{"compound": "F4Nb", "space_group": "I4/mmm", "method": "LDA", "bulk modulus B0 [GPa]": 77}
{"compound": "LiPtPd2", "space_group": "P4/mmm", "method": "HSE06", "mean atomic volume [A^3/atom]": 14.3}
{"compound": "Cs2MgSe3SiTe", "space_group": "Cm", "method": "PBEsol", "strong optical absorption onset E_onset at 10 μm⁻¹ [eV]": 2.990, "R(589 nm) [%]": 20.43, "589 nm refractive index": 2.649, "extinction coefficient k at 589 nm": 0.000, "193 nm refractive index": 1.753, "extinction coefficient k at 193 nm": 1.897}
{"compound": "MgS6Zn5", "space_group": "C222", "method": "GW (G0W0@PBEsol)", "strong optical absorption onset E_onset at 10 μm⁻¹ [eV]": 4.717, "R(589 nm) [%]": 15.82, "589 nm refractive index": 2.321, "extinction coefficient k at 589 nm": 0.000, "193 nm refractive index": 3.341, "extinction coefficient k at 193 nm": 0.947}
{"compound": "FeSbTa", "space_group": "P63mc", "method": "r2SCAN", "heat of formation [eV/atom]": 0.09}
{"compound": "MgS2Se2Zn3", "space_group": "Fmm2", "method": "r2SCAN", "mean atomic volume [A^3/atom]": 21.9}
{"compound": "LiNa2SbSe4", "space_group": "I-4", "system": "lattice parameters set to Na2LiPSe4 values", "method": "PBEsol", "strong optical absorption onset E_onset at 10 μm⁻¹ [eV]": 1.882, "R(589 nm) [%]": 33.36, "589 nm refractive index": 3.391, "extinction coefficient k at 589 nm": 1.036, "193 nm refractive index": 1.627, "extinction coefficient k at 193 nm": 1.780}
{"compound": "BaSrTiS4", "space_group": "I4mm", "method": "SevenNet-l3i5 (machine-learned potential)", "elastic tensor component C44 [GPa]": 22.09, "Voigt-Reuss-Hill Poisson ratio ν_VRH": 0.296, "polycrystalline longitudinal sound velocity [km s⁻¹]": 4.841, "shear sound speed (polycrystalline) [km s⁻¹]": 2.607, "elastic Debye temperature θD [K]": 296.2}
{"compound": "Au6Cd", "space_group": "R-3", "method": "HISS", "computed bandgap [eV]": 0.00}
{"compound": "GeSe2Te3Y6", "space_group": "C2/m", "method": "PBEsol+SOC", "DOS within ~0.4 eV of EF [states/eV per atom]": 0.402}
{"compound": "Ag4Ge3Sr", "space_group": "P4/mmm", "method": "r2SCAN+D3(BJ)", "heat of formation [eV/atom]": -0.14}
{"compound": "CoCu", "space_group": "Pm-3m", "method": "EAM (force field)", "mean atomic volume [A^3/atom]": 11.7}